Simulation summary

Calculations on GaO₄ScZn (R3m, rhombohedral) with hybrid DFT (HSE06) yield a computed electronic band gap of 4.19 eV.
With DFT (LDA), we obtain for Ge₂IrNiPd₂ (P4̄m2, tetragonal) (uniaxial [001] strain of -1.6%) a computed electronic band gap of 0.00 eV.
Experimentally, unstrained BN (hexagonal, P63/mmc) has a band gap of 5.8 eV (298 K). With rev-vdW-DF2, we obtain for h-boron nitride (P6₃/mmc, hexagonal) (uniaxial [11̄00] strain of -0.8%) a computed electronic band gap of 3.51 eV.
With PW91, we obtain for GeSb₂Se₄ (I4̄m2, tetragonal) (at 3 gigapascals) a computed electronic band gap of 0.00 eV.